{"formula": "HfTe2", "sg": "P-3m1", "xc": "r²SCAN+rVV10", "V/N [Å³/atom]": 30.8}
{"formula": "h-BN", "sg": "P63/mmc", "xc": "LDA", "remark": "doubtful", "mh* (harmonic average over directions) [mₑ]": 0.912}
{"formula": "TaNbAsP", "sg": "Imm2", "xc": "PET-OMAD-S (machine-learned potential)", "E_f [eV atom⁻¹]": -0.86}
{"formula": "trigonal NbTaN2", "sg": "P3m1", "xc": "r2SCAN", "E_f [eV atom⁻¹]": -0.94}
{"formula": "monoclinic AuCoSe4", "sg": "P21/c", "case": "(001) in-plane biaxial strain of +2%, no out-of-plane cell relaxation", "xc": "PBE", "mean nearest-neighbour distance [Å]": 2.484, "min. Au–1NN distance [Å]": 2.598, "distance from gold to the furthest atom in its first coordination sphere [Å]": 3.059}
{"formula": "SrCo2ZrO6", "sg": "P4/mmm", "xc": "PBE+U", "theoretical lowest direct bandgap [eV]": 0.999}
{"formula": "CoNiCu2", "sg": "Pmmm", "xc": "MACE-MPA-0 (machine-learned potential)", "E_f [eV atom⁻¹]": 0.12}
{"formula": "MgCd2S3", "sg": "P63mc", "case": "at 3 GPa", "xc": "r2SCAN", "V/N [Å³/atom]": 23.4}